ZnAg2BaF8 [P-1], V(Ag)[0] defect, 36-atom simulation cell by r2SCAN → mean density of states in a window of roughly ±0.4 eV centred on EF 0.346 states/eV per atom
SnZn4Au3Ba2 [P-4m2] by BEEF-vdW → mean density of states in a window of roughly ±0.4 eV centred on EF 0.499 states/eV per atom
MgScCu4 [F-43m], Ag substituting for Mg, 25% Ag by LDA → mean density of states in a window of roughly ±0.4 eV centred on EF 0.509 states/eV per atom
Sr2InAs2 [Cc], neutral H interstitial, 30-atom cell by PBEsol → mean density of states in a window of roughly ±0.4 eV centred on EF 0.217 states/eV per atom
InCu4Tb [F-43m], Sc(Tb) defect, 1/4 substitution by EV93 → mean density of states in a window of roughly ±0.4 eV centred on EF 0.636 states/eV per atom, electron spin polarization in an energy window around EF -67.20 %, total spin moment ms of the cell 18.02 μ_B, largest on-site spin moment 5.746 μ_B
Al4In3AuBa2 [P-4m2], Si(In) defect (4-fold site), doped with 16.7% silicon by vdW-DF3-opt1 (remark: doubtful) → mean density of states in a window of roughly ±0.4 eV centred on EF 0.341 states/eV per atom
Ir2Ta2SrBa [P4mm] by PBEsol → mean density of states in a window of roughly ±0.4 eV centred on EF 0.841 states/eV per atom, ΔE_mix vs. P4/nmm SrTaIr and P4/nmm BaTaIr 9.380 meV atom⁻¹
W2TaTi2N5 [P3m1], W(Ti)[0] defect (site 1 of 2), 40-atom simulation cell by r²SCAN+D3(BJ) → mean density of states in a window of roughly ±0.4 eV centred on EF 0.382 states/eV per atom
MoNb2CN2 [P3m1], V(C)[0] defect, 24-atom simulation cell by TM → mean density of states in a window of roughly ±0.4 eV centred on EF 0.384 states/eV per atom
TiZr5N6 [P-3m1] by HISS → mean density of states in a window of roughly ±0.4 eV centred on EF 0.268 states/eV per atom
Zr5Ge4 [P63/mcm], Nb(Zr) defect (8-fold site), 1/20 substitution by optB88-vdW → mean density of states in a window of roughly ±0.4 eV centred on EF 0.480 states/eV per atom
ordered W0.75Mo0.25Si2 [P4/mmm] by r²SCAN+SOC → mean density of states in a window of roughly ±0.4 eV centred on EF 0.103 states/eV per atom
D022 Al3V, Mn(Al) defect (site 1 of 2), doped with 3.7% manganese by PBEsol+SOC → mean density of states in a window of roughly ±0.4 eV centred on EF 0.399 states/eV per atom, total spin moment ms of the cell 4.171 μ_B, largest on-site spin moment 3.080 μ_B, magnitude of the largest atomic orbital magnetic moment 0.023 μ_B
WC-type NbN by HSE06 → mean density of states in a window of roughly ±0.4 eV centred on EF 0.053 states/eV per atom
Sn2Cd2SeS2Te [P4mm] by PBEsol → mean density of states in a window of roughly ±0.4 eV centred on EF 0.193 states/eV per atom, ΔE_mix vs. P4mm Cd2Sn2Se3Te and P4mm Cd2Sn2S3Te 11.15 meV atom⁻¹
Nb15Rh [Pm-3m], Sc substituting for Nb (site 4 of 4), 1 in 30 by HSE06 → mean density of states in a window of roughly ±0.4 eV centred on EF 0.955 states/eV per atom
RhLaSi [P213], Ga(Si) defect, 1/8 substitution by HSE06 → mean density of states in a window of roughly ±0.4 eV centred on EF 0.398 states/eV per atom
Zr6C5O [C2/m], V(Zr)[0] defect (site 1 of 2), 36-atom simulation cell by TM → mean density of states in a window of roughly ±0.4 eV centred on EF 0.214 states/eV per atom
TiWPt2Si4 [P4/mmm] by vdW-DF3-opt1 → mean density of states in a window of roughly ±0.4 eV centred on EF 0.501 states/eV per atom
Pt3IrGe4 [Pm], V(Ir)[0] defect, 32-atom simulation cell by r2SCAN → mean density of states in a window of roughly ±0.4 eV centred on EF 0.247 states/eV per atom
MnB2 [P6/mmm] by PBEsol → mean density of states in a window of roughly ±0.4 eV centred on EF 0.270 states/eV per atom, largest on-site spin moment 2.177 μ_B [experiment: ordered moment = 2.6 μB (for Mn, 77 K)]
Pd3NiSn6 [P21/c], neutral Sn interstitial, 40-atom cell by r²SCAN+rVV10 → mean density of states in a window of roughly ±0.4 eV centred on EF 0.376 states/eV per atom
Ag2BaBSe4 [I-42m], V(B)[0] defect, 32-atom simulation cell by PBEsol → mean density of states in a window of roughly ±0.4 eV centred on EF 0.414 states/eV per atom
Ag4ScY [P4/mmm] by vdW-DF-C09 → mean density of states in a window of roughly ±0.4 eV centred on EF 0.439 states/eV per atom
CuYbSb [P63/mmc], V(Yb)[0] defect, 24-atom simulation cell by HSE06 (remark: doubtful) → mean density of states in a window of roughly ±0.4 eV centred on EF 0.456 states/eV per atom
Ir3MoZr4 [I4/mmm] by rMS-RPBEl → mean density of states in a window of roughly ±0.4 eV centred on EF 0.484 states/eV per atom
Al6ZnMgEu2 [C222] by PBEsol → mean density of states in a window of roughly ±0.4 eV centred on EF 1.403 states/eV per atom, electron spin polarization in an energy window around EF 80.30 %, Voigt–Reuss–Hill shear modulus 40.20 GPa, E_Hill 98.59 GPa, max. Γ phonon freq. (computed cell) 400.8 1/cm, largest on-site spin moment 6.792 μ_B
Rh5VSc2B2 [P4/mbm], Zr(V) defect, 1/4 substitution by rev-vdW-DF2+SOC → mean density of states in a window of roughly ±0.4 eV centred on EF 0.537 states/eV per atom, total spin moment ms of the cell 2.442 μ_B, largest on-site spin moment 0.927 μ_B, magnitude of the largest atomic orbital magnetic moment 0.032 μ_B
Ta3SrO6 [R3m], V(Ta)[0] defect, 50-atom simulation cell by vdW-DF-C09 → mean density of states in a window of roughly ±0.4 eV centred on EF 0.364 states/eV per atom
CaMgAg6 [Pmm2], Pb substituting for Ag (site 3 of 4), 1 in 24 by HSE06 → mean density of states in a window of roughly ±0.4 eV centred on EF 0.235 states/eV per atom
ZnY4Se3 [I4/mmm], V(Zn)[0] defect, 32-atom simulation cell by PBEsol → mean density of states in a window of roughly ±0.4 eV centred on EF 0.503 states/eV per atom
In5N2As2Sb [Cm], V(In)[0] defect (site 1 of 5), 30-atom simulation cell by LDA → mean density of states in a window of roughly ±0.4 eV centred on EF 0.284 states/eV per atom